PBEsol on HSE06 geometries run on wurtzite GaN (P63mc), Ag on Ga's site, charge 0, spin 1, about Cs symmetry, nucleus: Ga with 4 N at 1.92 to 1.96 Å, 3.86 Å from the atom with the most spin, mean of 2 alike finished: e²qQ/h for ⁶⁹Ga = 5.48 MHz, Voronoi spin population of the atom = 0.006 electrons